DFT results

transition-state theory on optB88-vdW//r2SCAN+rVV10 (no better than guessing on published processes) gives the initial uptake of methylsilane with no inhibitor on Si0.5Ge0.5(100)-(2×1), with one H on each dimer atom versus amorphous SiO2 with 4.1 OH per nm² (precursor at 10 Pa) (remark: r2SCAN+rVV10 missed its lab check on sticking probabilities; first steps on ideal surfaces, not a film's selectivity; one patch of a glass that a learned potential made; the slab has a lower form; this approach missed its lab check on selectivity) a log10 of the uptake rate on H-terminated SiGe over that on SiO2 (400 °C) of -3.3, a log10 of the uptake rate on H-terminated SiGe over that on SiO2 (500 °C) of -2.8 and a log10 of the uptake rate on H-terminated SiGe over that on SiO2 (600 °C) of -2.3.